First-principles data

crystal & space group & case & theory & formation energy [eV/atom] & lab value \\
\hline
VNa$_{2}$CsO$_{4}$ & #121 & - & r2SCAN meta-GGA & -2.33 & - \\
CdPd$_{2}$Ca$_{2}$ & #71 & - & r2SCAN meta-GGA & -0.68 & - \\
Ti3C2 & P-3m1 & - & r2SCAN meta-GGA & -0.85 & - \\
Ca2MgSi2O7 & P-1 & - & r2SCAN meta-GGA & -3.18 & Ca2MgSi2O7 (akermanite, P-421m): formation enthalpy = -3863 kJ/mol (298 K) \\
AlBeRh$_{2}$ & #65 & - & r2SCAN meta-GGA & -0.93 & - \\
InKBr$_{2}$ & #166 & - & r2SCAN+rVV10 & -1.31 & - \\
SnHfO$_{4}$ & #13 & - & r2SCAN meta-GGA & -2.81 & - \\
KTcN2 & P41212 & - & r2SCAN+rVV10 & -0.32 & - \\
Mg$_{2}$BaN$_{2}$ & #164 & ISPIN = 1 & r2SCAN meta-GGA & -0.75 & - \\
olivine-type Ca$_{2}$SiS$_{4}$ & - & - & HSE06 hybrid DFT & -1.69 & - \\
PClF$_{2}$ & #62 & - & r2SCAN+D4 & -1.93 & - \\
PrAg4Ge & R3m & - & r2SCAN meta-GGA & -0.14 & - \\
YRbF$_{4}$ & #14 & - & r2SCAN meta-GGA & -3.98 & - \\
V2SiO4 & Fd-3m & - & PBE+U & -2.57 & - \\
PtCs$_{2}$P$_{2}$ & #12 & - & r2SCAN meta-GGA & -0.63 & - \\
AlInMgTe$_{4}$ & #82 & - & HSEsol & -0.65 & - \\
Fe$_{2}$RbF$_{6}$ & #74 & - & r2SCAN+U & -2.73 & - \\
Ba$_{2}$LiNaF$_{6}$ & #14 & - & r2SCAN meta-GGA & -3.70 & - \\
TeO$_{2}$ & #4 & - & r2SCAN meta-GGA & -1.04 & TeO2 (P41212): formation enthalpy = -322.6 kJ/mol, or -1.115 eV/atom (298 K) \\
ZnLuPS & #186 & - & r2SCAN+rVV10 & -1.39 & - \\
LaY2Ge6 & Imma & - & r2SCAN meta-GGA & -0.66 & - \\
ScHf2Ta2N4 & R-3m & - & r2SCAN meta-GGA & -1.64 & - \\
FeBaO$_{3}$ & #58 & - & r2SCAN+U & -2.13 & - \\
KYGeS4 & P21 & - & r2SCAN+rVV10 & -1.47 & - \\
ScMo2B4 & Immm & - & r2SCAN meta-GGA & -0.71 & - \\
TlBa2TaO6 & Fm-3m & - & r2SCAN meta-GGA & -2.68 & - \\
KCoF3 & P4/mmm & - & DFT (PBE) & -2.17 & - \\
NaSr2Zn2N3 & I4/mmm & - & r2SCAN meta-GGA & -0.45 & - \\
Ag$_{3}$Sr$_{2}$BaP$_{3}$ & #193 & - & r2SCAN meta-GGA & -0.88 & - \\
Ta$_{3}$InO$_{9}$ & #2 & - & r2SCAN meta-GGA & -2.86 & - \\
VNiO$_{3}$ & #9 & - & r2SCAN+U & -1.94 & - \\
SbO2F & Cmc21 & - & r2SCAN+rVV10 & -1.76 & - \\